DFT results

compound; space group; case; theory; result
ordered In0.25Ga0.25Al0.5P0.5Sb0.25As0.25; Cm; -3% biaxial strain parallel to (010), zero out-of-plane strain; DFT-PBEsol; "energy relative to the unstrained cell 23.27 meV/atom; mean in-plane stress, positive in tension -5.427 GPa"
Pt9MnTa2; P4/mmm; fixed Zr2MnPt9 cell; DFT-PBEsol; magnetic moment 0.41 μB per atom
ZnB2GeN4; I-42m; -; DFT-PBEsol; "elastic constant C33 506.7 GPa; elastic constant C44 217.2 GPa; Poisson's ratio (Hill average) 0.226; longitudinal speed of sound in a polycrystal 9.665 km/s; transverse speed of sound in a polycrystal 5.750 km/s; elastic Debye temperature 936.6 K"
GaBr2; Cm; -; mTASK; electron effective mass 1.13 electron masses
SrAlGeH; P3m1; -; DFT (LDA); electron effective mass 0.22 electron masses
VNaCs2I6; P-3m1; shear strain of +4.5% between the [1-100] and [0001] directions; DFT-PBEsol; computed band gap 0.00 eV
InTlSe; C2/m; +1% (001) biaxial strain; DFT-r2SCAN; computed band gap 0.00 eV
tetragonal bilayer strontium ruthenate; -; -2% (110) biaxial strain; DFT-r2SCAN; strain normal to the (110) plane 1.664 %
ZnAuSr2; P21/m; +1.5% (001) biaxial strain; DFT-r2SCAN; "longest distance from Zn to its first shell of neighbours 2.712 Å; strain normal to the (001) plane -1.860 %"
RaBi2O6; P-31m; -; DFT-HSE06; bulk modulus 77 GPa
InAsS3Se; P1; -; DFT (LDA); computed smallest direct gap 1.820 eV
Ta2CN; P-3m1; -; rSCAN; volume 10.9 Å³ per atom